Computed values

bare Si(100) slab with p(2×2) dimer buckling, Cl atom (bonded to Si of the surface) of the adsorbed product of the step HfCl4 → HfCl3* + Cl*, coverage 0.85 × 10¹⁴ cm⁻²; PBEsol ΔSCF on r²SCAN+rVV10 geometries (remark: not checked against measurements; the product may have lower forms); Cl 2p3/2 core-electron binding energy shift (ΔCEBE) relative to Cl bound to Hf in an isolated HfCl4 molecule: -2.19 eV
β-MoSi2 (P6222), interstitial Mg; DD-RSH-CAM (remark: an unsure finite-size correction; a charge may not be stable; a lower state may be missing; this method missed its lab check); transition level ε(+1/+2) measured from the VBM: 0.06 eV; transition level ε(+1/+2) measured down from the CBM: 0.30 eV
Mo(110) with an adatom, reaction Mo(HCOO)* → Mo(HCOO)(g) at the added Mo atom (originally bonded to 4 Mo), 1.75 nm² cell; rev-vdW-DF2//r²SCAN+rVV10 (remark: not checked against measurements); energy cost of releasing the etch product from the surface into the gas phase: 6.86 eV
bare TiN(100), bis(ethylcyclopentadienyl)ruthenium adsorbed on a full inhibitor layer of methanethiol (bound by MeSH → CH3S* + ½ H2; 6.2 per nm²), 1.78 nm² cell; r²SCAN+rVV10; shortest H–S distance between the molecule and an inhibitor (H in the molecule, S in the inhibitor): 2.82 Å; Ru height of the precursor above the pristine layer's top heavy atom: 2.8 Å; net Bader charge on the adsorbed molecule: 0.00 e